[r2SCAN] SnSiGe2 in No. 6, neutral Sn-site vacancy (V_Sn) (site 1 of 3), supercell size: 24 atoms: density of states N(E) averaged over approximately EF ± 0.4 eV = 0.204 states/eV per atom
[PBE] PdNiSi2 in No. 11, Ga incorporated on the Si sublattice (Ga_Si) (8-fold site), doped with 25% gallium: density of states N(E) averaged over approximately EF ± 0.4 eV = 0.267 states/eV per atom
[PBE] Ti2CN in No. 141, O incorporated on the N sublattice (O_N), substituted fraction x = 1/8: density of states N(E) averaged over approximately EF ± 0.4 eV = 0.315 states/eV per atom
[r2SCAN] Ti2MnFe in No. 123, Au incorporated on the Fe sublattice (Au_Fe), +1.5% (001) epitaxial strain, dopant fraction 1/8 (remark: doubtful): density of states N(E) averaged over approximately EF ± 0.4 eV = 0.653 states/eV per atom, DOS spin polarization near EF = -44.85 %, net magnetic moment of the simulation cell (spin only) = 6.103 μ_B, largest single-site spin moment (m_max) = 1.704 μ_B
[r2SCAN] perovskite Ti3AlC, Pb incorporated on the Al sublattice (Pb_Al), doped with 14.3% lead: density of states N(E) averaged over approximately EF ± 0.4 eV = 0.699 states/eV per atom
[optB88-vdW] AuSb2 in No. 205, Ge incorporated on the Sb sublattice (Ge_Sb), substituted fraction x = 1/16: density of states N(E) averaged over approximately EF ± 0.4 eV = 0.430 states/eV per atom
[PBE] BaFeCoAs2 in No. 119 (remark: doubtful: the average over energy may be far from the value at the Fermi level itself, and can even change the other way): density of states N(E) averaged over approximately EF ± 0.4 eV = 0.677 states/eV per atom
[r2SCAN] CoNiSi4 in No. 129: density of states N(E) averaged over approximately EF ± 0.4 eV = 0.174 states/eV per atom
[GFN1-xTB (tight binding)] Si3CGe2 in Cm, B substituting for C (site 2 of 2), 25% B: density of states N(E) averaged over approximately EF ± 0.4 eV = 0.159 states/eV per atom
[vdW-DF-cx] FeGa2S4, Sb incorporated on the Fe sublattice (Sb_Fe) in a sheet, substituted fraction x = 1/4: density of states N(E) averaged over approximately EF ± 0.4 eV = 0.382 states/eV per atom, DOS spin polarization near EF = -68.06 %, net magnetic moment of the simulation cell (spin only) = 10.99 μ_B, largest single-site spin moment (m_max) = 3.099 μ_B
[LDA] Sn3C5 in No. 215: density of states N(E) averaged over approximately EF ± 0.4 eV = 0.081 states/eV per atom
[r2SCAN] Cd4Se3S in No. 221, neutral Se-site vacancy (V_Se), supercell size: 32 atoms (remark: doubtful: the average over energy may be far from the value at the Fermi level itself, and can even change the other way): density of states N(E) averaged over approximately EF ± 0.4 eV = 0.122 states/eV per atom
[PBE] PdHg2Al in Pm: density of states N(E) averaged over approximately EF ± 0.4 eV = 0.339 states/eV per atom
[revPBE] Pd4GeSi3 in Pm, Sb substituting for Si (site 2 of 3), under -3% of biaxial strain in the (010) plane (on the ordered crystal's own axes), 8.33% Sb: density of states N(E) averaged over approximately EF ± 0.4 eV = 0.282 states/eV per atom
[r2SCAN] Fe3Co2Pt in No. 10: density of states N(E) averaged over approximately EF ± 0.4 eV = 0.620 states/eV per atom, DOS spin polarization near EF = -58.40 %, largest single-site spin moment (m_max) = 3.167 μ_B
[PBEsol] Ti3WSi8 in C2: density of states N(E) averaged over approximately EF ± 0.4 eV = 0.410 states/eV per atom
[PBE] Hf3ZrSn4Se16, nanosheet: density of states N(E) averaged over approximately EF ± 0.4 eV = 0.205 states/eV per atom
[r2SCAN+rVV10] Mo3WSi8 in No. 71: density of states N(E) averaged over approximately EF ± 0.4 eV = 0.090 states/eV per atom
[PBEsol] Li2CuO2 in No. 71, neutral O-site vacancy (V_O), supercell size: 25 atoms (remark: doubtful): density of states N(E) averaged over approximately EF ± 0.4 eV = 0.304 states/eV per atom
[PBE] Lu2Sc2As3P in I4/mmm: density of states N(E) averaged over approximately EF ± 0.4 eV = 0.137 states/eV per atom, energy relative to the composition-weighted average of LuScP2 and LuScAs2 in their P4/mmm forms = 11.25 meV atom⁻¹
[PBEsol] Si2CGe in No. 160, As incorporated on the C sublattice (As_C), substituted fraction x = 1/7: density of states N(E) averaged over approximately EF ± 0.4 eV = 0.211 states/eV per atom
[r2SCAN] LuNi2B2C in No. 139, neutral B-site vacancy (V_B), supercell size: 30 atoms: density of states N(E) averaged over approximately EF ± 0.4 eV = 0.271 states/eV per atom
[PBE] Fe8CN in No. 225, neutral C-on-N antisite (C_N), supercell size: 40 atoms: density of states N(E) averaged over approximately EF ± 0.4 eV = 1.074 states/eV per atom, DOS spin polarization near EF = -37.23 %, net magnetic moment of the simulation cell (spin only) = 70.03 μ_B, largest single-site spin moment (m_max) = 3.043 μ_B
[PBEsol] MoSiC2 in No. 156: density of states N(E) averaged over approximately EF ± 0.4 eV = 0.394 states/eV per atom